Computed values

- H atom elimination from SO(OH)2 upon gas-phase electron capture to leave the SO2(OH)⁻ anion, parent molecule: sulfurous acid: B2GP-PLYP-D3(BJ)//ωB97X-D3(BJ) (remark: not checked against measurements) thermochemical threshold energy at 0 K 0.40 eV
- gas-phase dissociative ionization e⁻ + InH2(NEt2) → InH(NEt2)⁺ + H + 2 e⁻: B2GP-PLYP-D3(BJ)//ωB97X-D3(BJ) (remark: not checked against measurements) thermochemical threshold energy at 0 K 8.90 eV
- gas-phase dissociative electron attachment e⁻ + ZnEt2(NCMe) → ZnEt(NCMe) + C2H5⁻, NCMe: acetonitrile: B2GP-PLYP-D3(BJ)//ωB97X-D3(BJ) (remark: not checked against measurements) thermochemical threshold energy at 0 K 3.21 eV
- gas-phase dissociative electron attachment e⁻ + HfH(NMe2)3 → HfH(NMe2)2 + NMe2⁻: r2SCAN-D4//ωB97X-D3(BJ) (remark: not checked against measurements) thermochemical threshold energy at 0 K 3.63 eV
- dipolar dissociation (DD) channel e⁻ + HfF2Cl → F⁻ + [HfFCl]⁺ + e⁻ (gas phase): B2GP-PLYP-D3(BJ)//ωB97X-D3(BJ) (remark: not checked against measurements) thermochemical threshold energy at 0 K 10.98 eV
- gas-phase reaction e + Cr(CO)5 → CO⁺ + Cr(CO)4 + 2e: B2GP-PLYP-D3(BJ)//ωB97X-D3(BJ) (remark: this method's mean absolute error is over its lab check's limit) thermochemical threshold energy at 0 K 15.85 eV
- Cl-atom loss on electron ionization of gaseous WHCl (products: WH⁺ + Cl + 2 e⁻): ωB97M-V//ωB97X-D3(BJ) (remark: not checked against measurements) thermochemical threshold energy at 0 K 12.36 eV
- H-atom loss on electron ionization of gaseous CH2FCN (products: CHFCN⁺ + H + 2 e⁻), parent molecule: fluoroacetonitrile: CCSD(T)//ωB97X-D3(BJ) thermochemical threshold energy at 0 K 13.77 eV